We ran DFT-r2SCAN on the (221) facet of CsCl-type strontium oxide and found that its ionization energy is 2.7 eV.
We ran DFT-r2SCAN on the (010) facet of ordered W0.5Mo0.5O3 (Pc, No. 7) and found that its ionization energy is 8.3 eV.
When the (11-1) surface of Ca5Si2N6 (C2/m) is calculated with DFT-r2SCAN, the ionization energy is 2.8 eV.
We ran DFT-r2SCAN on the (112) facet of manganese(II) oxide (I-4m2, No. 119) and found that its ionization energy is 4.2 eV.
When the (100) facet of BaCa4Cu2N4 (P4/ncc, No. 130) is calculated with DFT-r2SCAN, the ionization energy is 1.8 eV.
When the (11-20) facet of RbNbTe2 (P63/mmc, No. 194) is calculated with r2SCAN+rVV10, the ionization energy is 3.4 eV.
When the (100) surface of Zn2SbN3 (Imm2) is calculated with r2SCAN+rVV10, the ionization energy is 5.3 eV.
When the (110) facet of CuAl2PN4 (Pmn21, No. 31) is calculated with DFT-r2SCAN, the ionization energy is 4.7 eV.
When the (001) facet of europium(II) metaborate (Pbcn, No. 60) is calculated with DFT-r2SCAN, the ionization energy is 1.6 eV.
When the (110) facet of chalcopyrite silver aluminum selenide (I-42d, No. 122) is calculated with DFT-r2SCAN, the ionization energy is 6.1 eV.
We ran DFT-r2SCAN on the (100) facet of orthorhombic scandium molybdate and found that its ionization energy is 8.5 eV.
When the (102) facet of ordered Hg0.25Zn0.75Te (I-42m, No. 121) is calculated with r2SCAN+rVV10, the ionization energy is 5.3 eV.
We ran DFT-r2SCAN on the (10-10) facet of 4H-strontium manganite and found that its ionization energy is 4.5 eV.
When the (100) facet of AuHf2(PO4)3 (C2, No. 5) is calculated with DFT-r2SCAN, the ionization energy is 7.5 eV.
We ran r2SCAN+rVV10 on the (0001) facet of LiTlO2 (P-3m1, No. 164) and found that its ionization energy is 7.8 eV.
We ran r2SCAN+rVV10 on the (010) facet of ordered Ga0.25Al0.75Sb (Pmn21, No. 31) and found that its ionization energy is 5.0 eV.